Calculated properties

Task: estimate the LDA (VWN) result for Ag12Sn2BiSb (I4/mmm) (remark: doubtful: it includes the strain energy of another functional's geometry).
Answer: mixing enthalpy with respect to P4/mmm Ag₆SnSb and P4/mmm Ag₆SnBi 1.015 meV per atom